r²SCAN predicts that Ca on Hf's site next to interstitial F in monoclinic HfO2 (P21/c) (net spin 1 μB at charge -2 and 0 μB at charge -3, in a metastable form at charge -2) (remark: one charge is never the lowest (negative U); such barriers missed their lab check, and real ones can be far lower) has a ΔE_b for electron capture, q = -2 (classical, from potential energy curves along the configuration coordinate) of 0.45 eV. r²SCAN gives the phosphorus–magnesium complex (P_{C}–Mg_{Si}) in 4H-CSi (on the quasi-cubic site of C and the quasi-cubic site of Si, net spin 1 μB at charge 0 and 0 μB at charge -1) (remark: such barriers missed their lab check, and real ones can be far lower) a ΔE_b for electron capture, q = 0 (classical, from potential energy curves along the configuration coordinate) of 1.74 eV and a Marcus barrier for hole capture in charge state -1 of 0.09 eV.